[r²SCAN] IrPt(001) slab (I4_1/amd, No. 141), 11.6 Å film: work function Φ = 5.7 eV
[SOGGA] ZrSnS2Te2 (Pm, No. 6), free-standing 2D crystal, 3 layers (remark: doubtful): work function Φ = 5.5 eV
[r²SCAN] TaIr2, thin film exposing the (010) face, about 12 Å thick, with Au for the outermost Ir: work function Φ = 4.8 eV
[optB88-vdW] Fe4Pd5(110) slab (I4/mmm, No. 139), 11.3 Å film: work function Φ = 4.5 eV
[rev-vdW-DF2] H2CoO2 (P-3m1), sheet, 3 layers: work function Φ = 2.2 eV
[r²SCAN+rVV10] NbVMo3(110) slab (Cmcm, No. 63), 8.5 Å film: work function Φ = 4.3 eV
[TM] Ge2Te3 (R-3m, No. 166), free-standing 2D crystal, 2 layers: work function Φ = 4.9 eV
[SG4] In2BiTe (Cmcm), (001) surface, 12.4 Å film: work function Φ = 4.0 eV
[BLYP] RuIr2NiAl4(110) slab (P4mm, No. 99), 4.2 Å film: work function Φ = 4.3 eV
[r²SCAN+rVV10] MgZrSn(001) slab (P4/nmm, No. 129), 7.8 Å film: work function Φ = 4.2 eV
[HISS] Co4PdNi(010) slab (Amm2, No. 38), 7.6 Å film: work function Φ = 4.2 eV
[r²SCAN] Zr2PdH2 (I4/mmm), (100) surface, 6.3 Å film: work function Φ = 3.9 eV